Simulation summary

- aminated monoclinic HfO2(001), with 3.8 bridging NH2 and 3.8 bridging OH per nm², then modified (NH2 replaced by Br: 2.8 per nm²), recoil ejection of Br from the surface, Br atom 0.15 Å below the topmost atom, with 2 Br-Hf bonds to the surface, recoil along the outward surface normal, 1.06 nm² cell, 0 K: r2SCAN molecular dynamics (remark: not checked against measurements; it probably comes clear as an ion, and the cost of making it neutral is counted; from the kinematics of one elastic head-on hit from behind, so not a sputtering threshold) lowest helium ion kinetic energy that can impart the threshold recoil 32.5 eV, lowest neon ion kinetic energy that can impart the threshold recoil 9.16 eV, lowest argon ion kinetic energy that can impart the threshold recoil 6.64 eV, lowest krypton ion kinetic energy that can impart the threshold recoil 5.90 eV, lowest xenon ion kinetic energy that can impart the threshold recoil 6.27 eV, electron energy E$_{e}$ required to produce the threshold recoil in a head-on elastic collision 182 keV
- ZrSi$_{2}$ (Cmcm, #63), S hopping between interstitial positions, host Si pushed off its site and replaced by S in the relaxed initial state: r2SCAN+rVV10 on rescaled r2SCAN geometries (remark: not checked against measurements) [100] migration barrier ΔE$_{mig}$ without zero-point vibrational energy (ZPVE) 1.13 eV, diffusion barrier along [100] with r2SCAN zero-point correction 1.12 eV